Simulation summary

r2SCAN+U predicts that Li2FeSiO4 in P21/c has a largest spin moment within a sphere of 3.33 μB and a best other order less best altermagnet of -3.7 meV per magnetic atom.
r²SCAN predicts that ScCu6Ga6 in Immm has a wavelength (dip in reflectance) of 520 nm and a reflectance (dip in reflectance) of 57 %.
r²SCAN gives ordered K0.5Na0.5SbO2 in C2 a formation energy of -1.62 eV per atom.
r2SCAN+rVV10 gives Y6PtI10 in P-1 an elastic constant (C24) of -0.8 GPa, an elastic constant (C25) of -1.4 GPa, an elastic constant (C26) of -5.4 GPa, an elastic constant (C34) of -6.2 GPa, an elastic constant (C35) of -3.7 GPa and an elastic constant (C36) of 0.5 GPa.
r²SCAN gives MgRuBi in P4/nmm (remark: metallic, and in good metals electrons carry most of the heat) a bulk over shear modulus of 2.13, a longitudinal sound speed of 3.79 km/s, a transverse sound speed of 2.04 km/s, a mean sound speed of 2.27 km/s, a Debye temperature of 246 K and a minimum lattice thermal conductivity of 0.58 W/(m K).
HSE predicts that Rb3CdH5 in I4/mcm has a calculated band gap of 4.16 eV.
r2SCAN shifted to the HSE06 gap predicts that Ba3FeN3 in P63/m has a refractive index at 589 nm (across c) of 2.25 and a refractive index at 589 nm (along c) of 2.42.
r2SCAN+U+rVV10 shifted to the HSE06 gap predicts that Co2ClF3 in C2/m has an onset of direct absorption at 1 per μm of 4.99 eV, a calculated onset above band gap of 0.25 eV, an onset of direct absorption at 10 per μm of 5.96 eV, a direct absorption at 589 nm of 0.00 per μm and an efficiency of an ideal solar cell 0.5 μm thick by direct absorption of 0.0 %.
r²SCAN predicts that Mg2RhGa3 in P63/mmc has a states at the Fermi level per eV per atom of its element (Rh 4d) of 0.46, a states at the Fermi level per eV per atom of its element (Ga 4s) of 0.058 and a states at the Fermi level per eV per atom of its element (Ga 4p) of 0.40.
r2SCAN+rVV10 shifted to the HSE06 gap predicts that C20H16CoN6O10 in P-1 has an onset of direct absorption at 1 per μm of 4.09 eV, a calculated onset above band gap of 0.20 eV, an onset of direct absorption at 10 per μm of 5.32 eV, a direct absorption at 589 nm of 0.00 per μm and an efficiency of an ideal solar cell 0.5 μm thick by direct absorption of 0.0 %.
r²SCAN gives YPt4Al3 in R-3m an interband ε2 (0.5 eV) of 29, an interband ε2 (0.75 eV) of 39, an interband ε2 (1 eV) of 48, an interband ε2 (1.25 eV) of 38, an interband ε2 (1.5 eV) of 29 and an interband ε2 (2 eV) of 20.
r2SCAN shifted to the HSE06 gap predicts that CuCdF5 in P-1 has a refractive index at 589 nm (at 50° from b) of 1.76, a refractive index at 589 nm (at 41° from a) of 1.85 and a refractive index at 589 nm (at 4° from c) of 1.90.